amorphous HfSiO4, reaction Hf-O + H2O → Hf-OH + H-O of one molecule with one Hf-O bond, at one 2.24 Å bond picked as typical, with the attacked Hf bonded to 6 O, and the leaving O to 1 Si and 2 Hf at angles of 104° and 127° to the bond / r2SCAN on r2SCAN+rVV10 geometries (remark: the same calculation in r2SCAN+rVV10 missed its lab check on reaction energies; a learned potential made the glass; other bonds change too; the search is unsure in glasses with a metal; the attacked bond doesn't fully break) / E(product) − E(empty glass) − E(free molecule): -0.06 eV